Compound  System  Theory  Remark  Result
ion-pair production in the gas phase (e + TiF₄(PH₃) → PH₃⁺ + TiF₄⁻ + e)  -  CCSD(T)//ωB97X-D3(BJ)  not checked against measurements; some of this molecule's thresholds have a large triples correction  thermochemical threshold energy at 0 K 8.39 eV
In-Ga-Zn oxide (amorphous, 2:1:2 metal atomic ratio)  In atom (with a share of the trapped electrons; neighbours O at 2.19, 2.19, 2.25 and 2.29 Å; nearest metal In at 2.85 Å; 1.97 Å from the defect) at an O vacancy holding one H (charge -1; as H on metal; the missing O was bonded to 2 In and 2 Zn; nearest metals In at 2.0 Å, Zn at 2.0 Å, In at 2.1 Å, Zn at 2.3 Å and Ga at 3.4 Å)  LAK on r2SCAN geometries  such values missed their lab check, which had only other elements; a learned potential made the glass; it may ionize in a larger cell; metals trap two of the electrons, and in HSE06 such forms are almost never as stable as charge +1  quadrupole coupling C_Q of ¹¹⁵In 228 MHz; field-gradient asymmetry η 0.82
In-Ga-Zn oxide (amorphous, 2:1:1 metal atomic ratio)  In atom (bonded to 4 O; 3.46 Å from the defect) at an O vacancy (charge 0; the missing O was bonded to 3 In and 1 Zn; nearest metals Zn at 1.5 Å, In at 2.1 Å, In at 2.1 Å, In at 2.6 Å and In at 3.5 Å)  HSE06 on r2SCAN geometries  such values missed their lab check, which had only other elements; a learned potential made the glass; it may ionize in a larger cell  quadrupole coupling C_Q of ¹¹⁵In -304 MHz
Be_Ru in a-Ru₃₇Ta₃₇N₂₆  unweighted average over sites  RPBE on r2SCAN geometries  not checked against measurements; a learned potential made the glass; only 1 site gave a value; sites were chosen for an easy hop of the host's atom  binding energy to a neighbouring Ru vacancy (positive if they attract) 0.47 eV; activation energy of the vacancy hop relative to Ru's own (barrier difference less binding) -1.17 eV